DFT results

According to DFT (r2SCAN), Ga₂Pd₈Sc (space group No. 12) has a DOS at EF of 0.39 per eV per atom.